1. C₂H₁₈N₈O₈P₂ [P1̄, No. 2], mobile electrons: HSE06+SOC absolute Seebeck coefficient S(T = 900 K) at doping level N = 1e+18 cm⁻³ -670 uV/K, absolute Seebeck coefficient S(T = 900 K) at doping level N = 1e+19 cm⁻³ -473 uV/K, absolute Seebeck coefficient S(T = 900 K) at doping level N = 1e+20 cm⁻³ -281 uV/K, absolute Seebeck coefficient S(T = 900 K) at doping level N = 1e+21 cm⁻³ -123 uV/K
2. Ba₂HoRuO₆ [Fm3̄m, No. 225], 300 K: r²SCAN lattice thermal conductivity (kL) 6.9 W m-1 K-1, lattice thermal conductivity without isotope scattering 6.9 W m-1 K-1, κph with boundary scattering for 100 nm grains 5.0 W m-1 K-1, thermal diffusivity of the lattice 2.9 mm²/s, volumetric specific heat at constant volume 2.37 MJ/(m³ K), mode-heat-capacity-weighted average anharmonic linewidth as a percentage of frequency 1.7
3. NdRe₄Si₂ [Pnnm, No. 58]: PBEsol RMS Fermi speed 0.31 ×10⁶ m/s, electron–phonon coupling-weighted log-average phonon energy ħω_log 15 meV, root-mean-square phonon energy ħω_2 weighted by electron–phonon coupling 20 meV, Eliashberg function moment 2∫ω α²F(ω) dω 180 meV², λ-weighted median phonon energy 15 meV, ħω_max 54 meV
4. LaYO2Te [I4mm]: r²SCAN (remark: signs depend on the cell's orientation) ionic Pockels coefficient r33 1.53 pm/V, ionic Pockels coefficient r51 -0.58 pm/V, ionic Pockels coefficient r13 -0.26 pm/V
5. CaFeF₄ [C2/c, No. 15], 300 K: r²SCAN+U κph ∥ a 3.2 W m-1 K-1, lattice thermal conductivity κl in the b direction 2.4 W m-1 K-1, lattice part of the thermal conductivity along c 3.0 W m-1 K-1
6. Ba₂CaGa₂As₄ [C2/m, No. 12]: r²SCAN+rVV10 mean vibrational frequency 134 cm^-1, equivalent Debye temperature for the first phonon frequency moment 256 K, maximum phonon gap width Δω_max 12 cm^-1, phonon zero-point energy EZP 24.8 meV atom⁻¹, cV(298 K) 0.286 kJ/(kg K)
7. Y₂Ti₂O₅S₂ [I4/mmm, No. 139]: r²SCAN static dielectric constant κ 35
8. CsRb₂Bi [Fm3̄m, No. 225]: r²SCAN+rVV10 mean phonon frequency ⟨ω⟩ for Cs atoms 39 cm^-1, mean phonon frequency ⟨ω⟩ for Rb atoms 66 cm^-1, mean phonon frequency ⟨ω⟩ for Bi atoms 47 cm^-1